merenskyite (PdTe₂) was studied in SevenNet-0 (machine-learned potential), where its formation energy equals -0.37 eV per atom. Experimentally, it has a formation enthalpy of -75.75 kJ/mol (298.15 K, solution calorimetry).

Within PBEsol, a 2D slab of SnPb₂Ge₃Se₆ is found to have an energy of mixing from SnGeSe2 and PbGeSe2 as such sheets of -0.062 meV/atom.

Within MACE-MPA-0 (machine-learned potential), Hf₂Zr₃N₅ (#12) (remark: without LO-TO splitting) is found to have a highest zone-center phonon frequency of 481 cm⁻¹.

Within PET-OMat-S (machine-learned potential), Cd9Zn2HgS12 (Cm) is found to have a volume of 25.2 Å³ per atom.